When the reaction F* + Hf(MeCp)2Me(OMe) → OMe* + Hf(MeCp)2MeF (Hf(MeCp)2Me(OMe) = methoxo(methyl)bis(methylcyclopentadienyl)hafnium) on amorphous Al2O3 with 7.2 F per nm² (2.22 nm² cell) is calculated with r2SCAN+rVV10 (remark: one patch of a glass that a learned potential made; the slab has a lower form), the Bader charge of the reacting Al atom at the transition state is 2.60 e, the Bader charge of the reacting F atom at the transition state is -0.83 e, the Bader charge of the reacting Hf atom at the transition state is 2.26 e and the Bader charge of the reacting O atom at the transition state is -1.40 e.